DFT results

r²SCAN+rVV10 predicts that W(CO)6 adsorbed on a full inhibitor layer of aniline (bound by aniline → C6H6N* + ½ H2; 4.5 per nm²) on TiN(100) (clean surface) (surface cell area 1.78 nm²) (remark: its electronic state is in doubt) has a minimum interatomic distance between C of the adsorbed molecule and H of the inhibitor layer of 2.56 Å, a height of the precursor W atom above the topmost heavy atom of the undisturbed layer of 3.9 Å and a Bader charge of the adsorbate of -0.02 e.